Crystal; Space group; Case; Method; Result
intermetallic YNb6Sn6; No. 191; Al-on-Sn substitution (site 2 of 3), 4.17% Al; PBE; "a-axis length 5.788 angstrom; c-axis lattice parameter 9.615 angstrom; average bond length at the dopant site (6 nearest neighbors) 2.907 angstrom; change in average atomic volume -0.253 %"
indium scandium aluminum oxide In2ScAlO6; No. 8; -; PW91; atomic volume 12.3 Å^3/atom
cesium manganese hydride Cs2MnH6; No. 225; -; PBEsol; E_form -0.14 eV per atom
tin silicide SnSi2; No. 119; -; SCAN; computed min. direct gap 0.532 eV